Computed values

Within r2SCAN, Ge substituting for Al (site 2 of 3) in GaAlAs2 (space group P3m1) (16.7% Ge) is found to have a lattice constant a of 4.026 Å, a unit cell dimension c of 19.68 Å, an average nearest-neighbor distance at the 4-coordinate dopant site of 2.468 Å and a relative change in volume per atom of 0.862 %.
Within LDA, a Ga-on-Sn substitution (site 2 of 2) in ordered Sn0.75Ge0.25O2 (space group Immm, #71) (1 in 6) is found to have a lattice constant a of 6.178 Å, a unit cell dimension b of 6.532 Å, a unit cell dimension c of 6.569 Å, an average nearest-neighbor distance at the 6-coordinate dopant site of 1.988 Å and a relative change in volume per atom of -1.732 %.
YScInN3 (space group P3m1, #156) was studied in PBEsol, where its lattice constant a equals 3.322 Å and its unit cell dimension c equals 15.87 Å.
Within PBEsol, a Se-on-Cl substitution in KCl (space group Immm, #71) (under -1% of biaxial strain in the (110) plane, 1 in 16) is found to have a lattice constant a of 4.371 Å, a unit cell dimension b of 4.505 Å, a unit cell dimension c of 6.181 Å, an average nearest-neighbor distance at the 6-coordinate dopant site of 3.213 Å and a relative change in volume per atom of 1.240 %.